Simulation summary

* process ZnCl(NSi2H6)(g) + e⁻ → Zn(NSi2H6)(g) + Cl⁺(g) + 2e⁻: CCSD(T)//ωB97X-D3(BJ) (remark: not checked against measurements) thermochemical threshold E_th(0 K) 17.48 eV
* Br⁻ production by DEA to gas-phase RuBr2 with RuBr as the neutral fragment: B2GP-PLYP-D3(BJ)//ωB97X-D3(BJ) (remark: not checked against measurements) thermochemical threshold E_th(0 K) 0.07 eV
* gas-phase dissociative ionization e⁻ + InMe2(NHtBu) → InMe(NHtBu)⁺ + CH3 + 2 e⁻: PBE0-D3(BJ)//ωB97X-D3(BJ) (remark: not checked against measurements) thermochemical threshold E_th(0 K) 8.45 eV
* process WS3(g) + e⁻ → WS2(g) + S⁺(g) + 2e⁻: r2SCAN-D4//ωB97X-D3(BJ) (remark: not checked against measurements; a ground state's spin is unsure) thermochemical threshold E_th(0 K) 15.22 eV
* the gas-phase dissociative ionization e⁻ + TaMeCl → TaCl⁺ + CH3 + 2 e⁻: B2GP-PLYP-D3(BJ)//ωB97X-D3(BJ) (remark: not checked against measurements; a ground state's spin is unsure) thermochemical threshold E_th(0 K) 10.43 eV
* gas-phase dissociative ionization e⁻ + Rh(hfac)(CO) → Rh(CO)⁺ + hfac + 2 e⁻, hfac: hexafluoroacetylacetonato: r2SCAN-D4//ωB97X-D3(BJ) (remark: not checked against measurements) thermochemical threshold E_th(0 K) 11.86 eV
* reaction SeHBr(g) + e⁻ → SeH⁺(g) + Br(g) + 2e⁻: CCSD(T)//ωB97X-D3(BJ) (remark: not checked against measurements) thermochemical threshold E_th(0 K) 11.78 eV
* ionizing electron–MoCl2(CO)2 collision producing MoCl2(CO) + CO⁺ + 2e in the gas phase: CCSD(T)//ωB97X-D3(BJ) (remark: not checked against measurements; a ground state's spin is unsure) thermochemical threshold E_th(0 K) 15.70 eV
* the gas-phase dissociative electron attachment e⁻ + TiCl4(SMe2) → TiCl4⁻ + Me2S: PBE0-D3(BJ)//ωB97X-D3(BJ) (remark: not checked against measurements) thermochemical threshold E_th(0 K) -2.26 eV
* reaction MoF3(g) + e⁻ → MoF2⁻(g) + F(g): CCSD(T)//ωB97X-D3(BJ) (remark: not checked against measurements; a ground state's spin is unsure) thermochemical threshold E_th(0 K) 3.99 eV
* the gas-phase ion-pair formation e⁻ + SiF2(OEt) → SiF2⁻ + OEt⁺ (rearranged) + e⁻: CCSD(T)//ωB97X-D3(BJ) (remark: not checked against measurements) thermochemical threshold E_th(0 K) 8.95 eV
* the gas-phase dissociative ionization e⁻ + ZnMe(SiCl3) → ZnMe⁺ + SiCl3 + 2 e⁻: r2SCAN-D4//ωB97X-D3(BJ) (remark: not checked against measurements) thermochemical threshold E_th(0 K) 10.34 eV
* H⁻ production by DEA to gas-phase SO2H2 with HSO2 as the neutral fragment: ωB97M-V//ωB97X-D3(BJ) (remark: not checked against measurements) thermochemical threshold E_th(0 K) 2.17 eV
* the gas-phase ion-pair formation e⁻ + AlMe2(OSiMe3) → AlMe(OSiMe3)⁺ (rearranged) + CH3⁻ + e⁻: ωB97M-V//ωB97X-D3(BJ) (remark: not checked against measurements) thermochemical threshold E_th(0 K) 9.61 eV
* electron-impact fragmentation of RuF(OH) gas into the cation Ru(OH)⁺ and the atomic anion F⁻: r2SCAN-D4//ωB97X-D3(BJ) (remark: not checked against measurements) thermochemical threshold E_th(0 K) 9.64 eV
* gas-phase dissociative ionization e⁻ + CH2(SiMe3)2 → (CH3)3SiCH2Si(CH2)(CH3)2⁺ (rearranged) + H + 2 e⁻, parent molecule: bis(trimethylsilyl)methane: r2SCAN-D4//ωB97X-D3(BJ) (remark: not checked against measurements) thermochemical threshold E_th(0 K) 10.01 eV
* the gas-phase ion-pair formation e⁻ + Mg(SH) → Mg⁺ + SH⁻ + e⁻: CCSD(T)//ωB97X-D3(BJ) (remark: not checked against measurements) thermochemical threshold E_th(0 K) 7.34 eV
* reaction InFI(g) + e⁻ → InI⁻(g) + F(g): B2GP-PLYP-D3(BJ)//ωB97X-D3(BJ) (remark: not checked against measurements) thermochemical threshold E_th(0 K) 2.16 eV
* gas-phase EI fragmentation pathway Rh(SiH3)(CO)3 + e⁻ → [Rh(CO)3]⁺ + SiH3 + 2e⁻: ωB97M-V//ωB97X-D3(BJ) (remark: not checked against measurements) thermochemical threshold E_th(0 K) 10.19 eV
* electron-impact fragmentation of AlH2 gas into the cation AlH⁺ and the atomic anion H⁻: B2GP-PLYP-D3(BJ)//ωB97X-D3(BJ) (remark: not checked against measurements) thermochemical threshold E_th(0 K) 9.64 eV
* Br⁻ production by DEA to gas-phase TiClBr with TiCl as the neutral fragment: PBE0-D3(BJ)//ωB97X-D3(BJ) (remark: not checked against measurements) thermochemical threshold E_th(0 K) 1.04 eV
* gas-phase ion-pair formation e⁻ + InH2(OSiMe3) → InH(OSiMe3)⁺ + H⁻ + e⁻: B2GP-PLYP-D3(BJ)//ωB97X-D3(BJ) (remark: not checked against measurements) thermochemical threshold E_th(0 K) 9.07 eV
* gas-phase dissociative ionization e⁻ + c-C4H3F5 → C4H2F5⁺ (SMILES FC1[CH]C(F)(F)C1(F)F) (rearranged) + H + 2 e⁻, parent molecule: 1,1,2,2,3-pentafluorocyclobutane: ωB97M-V//ωB97X-D3(BJ) thermochemical threshold E_th(0 K) 12.43 eV
* H⁻ production by DEA to gas-phase MoH2Cl2 with MoHCl2 as the neutral fragment: B2GP-PLYP-D3(BJ)//ωB97X-D3(BJ) (remark: not checked against measurements) thermochemical threshold E_th(0 K) 1.95 eV